At the r²SCAN level, an O atom (neighbours In at 2.08 Å (which has 5 O), In at 2.12 Å (5 O), In at 2.33 Å (6 O), In at 2.34 Å (6 O)) in a-InGaZnO4 (low density, 5.53 g/cc) (defect-free, quenched sample 1) (remark: not checked against measurements; a learned potential made the glass) shows an initial-state O 1s binding-energy shift (relative to its element's mean in the defect-free film) of 0.16 eV.